DFT results

Within HSE, Cl on O's site next to Li on Ga's site in beta-Ga2O3 in C2/m (charge +1, spin 1, on the Ga site with 4 O at a mean 1.84 Å and the O site with 3 Ga at a mean 1.91 Å, about Cs symmetry, nucleus: Ga with 4 O at 1.81 to 1.86 Å, 3.26 Å from the atom with the most spin) (remark: the isotropic part lacks core polarization) is found to have a ⁶⁹Ga isotropic hyperfine coupling of -22.4 MHz and a dipolar hyperfine coupling T(⁶⁹Ga) (A∥ = A_iso + 2T) of 0.42 MHz. Within r²SCAN on HSE06 geometries, Os replacing Ga in hexagonal GaN (charge +2, spin 1/2, about Cs symmetry, nucleus: Ga with 4 N at 1.91 to 2.05 Å, 3.21 Å from the atom with the most spin, mean of 2 alike) (remark: the isotropic part lacks core polarization; in a test radical the isotropic part was over 25% off the all-electron value) is found to have a ⁶⁹Ga isotropic hyperfine coupling of 53.5 MHz and a dipolar hyperfine coupling T(⁶⁹Ga) (A∥ = A_iso + 2T) of 6.73 MHz. Within PBEsol on HSE06 geometries, N on P's site next to Si on Ga's site in zinc-blende GaP in F-43m (charge 0, spin 1/2, about Cs symmetry, nucleus: Ga with 4 P at 2.35 to 2.41 Å, 4.07 Å from the atom with the most spin, mean of 2 alike) (remark: probably depends on the cell's size; the isotropic part lacks core polarization) is found to have a ⁶⁹Ga isotropic hyperfine coupling of 186 MHz and a dipolar hyperfine coupling T(⁶⁹Ga) (A∥ = A_iso + 2T) of 4.13 MHz.